Simulation summary

[HSE06 hybrid DFT] Ga3SbTe3 [Cm]: calculated minimum direct band gap = 1.05 eV